First-principles data

Compound  Space group  System  Functional  Remark  Surface energy [J/m²]
TiIrO4  I41md  (110) surface, 9.3 Å film  DFT (LDA)  doubtful: it includes the strain energy of another functional's geometry  1.9